Computed values

## amorphous HfO2 on amorphous In3GaZn2O8, O vacancy (charge 0; 0.4 Å into the amorphous HfO2 from the interface; nearest its centre are Zn at 1.7 Å, In at 1.9 Å and Hf at 2.3 Å) in a stack
PBEsol on HSE06 geometries results
remark: atoms' shifts narrowly missed their lab check; one small model of the interface
defect-induced O 1s BE shift in the initial-state approximation (one atom, 3.5 Å from the defect center): -0.07 eV
defect-induced O 1s BE shift in the initial-state approximation (one atom, 3.7 Å from the defect center): -0.25 eV
defect-induced Zn 2p BE shift in the initial-state approximation (one atom, 3.7 Å from the defect center): -0.07 eV
defect-induced O 1s BE shift in the initial-state approximation (one atom, 3.8 Å from the defect center): -0.31 eV
defect-induced O 1s BE shift in the initial-state approximation (one atom, 3.9 Å from the defect center): -0.15 eV

## (In, La)-codoped AlN in the rocksalt structure (4.17% and 4.17% of cation sites, respectively), stress-free, one quasi-random Al44In2La2N48 cell
HSE06 on r²SCAN+rVV10 geometries results
remark: not checked against measurements
VBM relative to wurtzite, aligned at the anions: 0.43 eV
CBM offset from the wurtzite phase with alignment at the anions: 0.92 eV

## CHF3 adsorbed on fluorinated rutile SnO2(110), with 4.7 terminal F and 4.7 bridging F per nm², coverage 0.78 per nm², intact
rev-vdW-DF2//r²SCAN+rVV10 results
remark: not checked against measurements; depends on the slab's thickness
adsorption energy (negative if bound): -0.24 eV

## an extra Br atom in amorphous Ru50Ta50, mean over cells, most stable site half filled in equilibrium with ideal Br2 gas
RPBE on rescaled r²SCAN geometries results
remark: not checked against measurements; a site's energy may be too low, if the glass itself settled; a most stable site has a host atom moved to another place, and a lower one may have been missed; a learned potential made the glass
common logarithm of the gas pressure p (bar) at 25 °C: 75.9
common logarithm of the gas pressure p (bar) at 100 °C: 62.6
common logarithm of the gas pressure p (bar) at 400 °C: 38.8

## β-Ga2O3 (C2/m), Ir on Ga's site, charge +1, spin 1/2, on the Ga site with 6 O at a mean 2.00 Å, about Cs symmetry, nucleus: Ga with 4 O at 1.82 to 1.88 Å, 3.37 Å from the atom with the most spin, mean of 2 alike
r²SCAN on HSE06 geometries results
remark: the isotropic part lacks core polarization; in a test radical the isotropic part was over 25% off the all-electron value
Fermi contact term for ⁶⁹Ga: -19.7 MHz
axial hyperfine coupling constant b of ⁶⁹Ga (with A∥ = a + 2b): -0.52 MHz

## Ru substituting for one Si atom in the top layer of Si/Ti-terminated TiSi(210), axes b < c < a
RPBE on rescaled rev-vdW-DF2 geometries results
remark: the same calculation in rev-vdW-DF2 missed its lab check on pure metals
substitutional energy of Ru at the Si site (μ_Ru and μ_Si from the pure solids): 1.57 eV
energy change on moving the impurity to this site from an equivalent site 5.0 Å below the surface: 0.15 eV

## amorphous In-Ga-Zn oxide (In:Ga:Zn = 2:1:3), O atom (bonded to 2 In and 1 Zn; 3.69 Å from the defect) at interstitial H (charge -1; as a hydroxyl; nearest metals Ga at 2.3 Å, Zn at 2.6 Å, Ga at 2.6 Å, In at 2.8 Å and In at 2.8 Å)
LAK on r²SCAN geometries results
remark: such values missed their lab check; a learned potential made the glass; metals trap two of the electrons, and in HSE06 such forms are almost never as stable as charge +1; includes a lasting rearrangement of the glass
¹⁷O quadrupole coupling constant (C_Q): 3.96 MHz

## N₂H₄(ads) on Rh(111) precovered with cyclopentadienyl (Cp) groups at 1.3 per nm², 1.57 nm² cell
r²SCAN+rVV10//rev-vdW-DF2 results
remark: the same calculation in rev-vdW-DF2 missed its lab check on clean surfaces; the slab's lower magnetic state isn't used
adsorption energy E_ads (negative = bound): -1.48 eV

## amorphous GeS2, reaction Ge-S + NH3 → Ge-NH2 + H-S of one molecule with one Ge-S bond, at one 2.23 Å bond picked as typical, with the attacked Ge bonded to 4 S, and the leaving S to 2 Ge at an angle of 109° to the bond
transition-state theory on r²SCAN+rVV10 results
remark: not checked against measurements; a learned potential made the glass; may be several orders of magnitude too high; a higher saddle may lie on the way; no tunnelling or back reaction
common logarithm of the rate constant in s⁻¹ at T = 25 °C, given a molecule neighboring the bond: 0.6
log10 per-bond rate (s⁻¹, equilibrated with 1 bar of gas, 25 °C): -10.2

## reaction [Ge(OH)₄] + C₆H₆O₃ ⇌ [Ge(C₆H₅O₃)(OH)₃(H₂O)] in aqueous solution, ligand, in any protonation state: maltolate
PBE0-D3(BJ)/SMD//B3LYP-D4 with 12 explicit outer waters results
remark: not checked against measurements, and ωB97M-V/SMD's mean absolute error on binding constants is 2.5 log units
base-10 logarithm of the equilibrium constant at 25 °C: 3.6

## cubic SrTiO₃ (Pm-3m) containing 2.1×10²¹ cm⁻³ substitutional Cl on O sites (4.17% site fraction), periodic array of neutral dopants, at the undoped r2SCAN lattice, no spin-orbit coupling
r2SCAN results
remark: not checked against measurements; forms that distort the whole host were lower
doping-induced shift of the lowest level of the split conduction band edge: 0.010 eV
unfolded spectral weight of the lowest component of the split conduction band minimum: 56 %
doping-induced shift of the second-lowest level of the split conduction band edge: 0.147 eV
spectral weight of the second-lowest sublevel of the split CBM: 33 %
ΔE on doping (3rd-lowest sublevel of the split CB edge): 0.230 eV
spectral weight of level 3 (third-lowest in energy) of the split conduction band edge: 8 %

## magnesium monoxide (MgO), Fe_Mg defect, charge 0, spin 2, about C2h symmetry, nucleus: Mg with 6 O at 2.06 to 2.11 Å, 4.21 Å from the atom with the most spin, mean of 4 alike
HSE06 results
remark: the isotropic part lacks core polarization
smallest-magnitude principal value of the ²⁵Mg hyperfine tensor: -0.37 MHz
²⁵Mg HFC principal component A_ii (middle in magnitude): -0.37 MHz
largest-magnitude principal value of the ²⁵Mg hyperfine tensor: -0.66 MHz